Calculated properties

Nb6RhAu in Pm-3 by DFT-r2SCAN → resistivity ρ at 300 K 133 uOhm cm
tetragonal VTiC in I4₁md, tetragonal by DFT-r2SCAN → resistivity ρ at 300 K 60 uOhm cm